First-principles data

optB88-vdW predicts that HfTiS2Se2 in P3m1 (cell parameters taken from HfZrS2Se2) has a calculated band gap of 0.32 eV.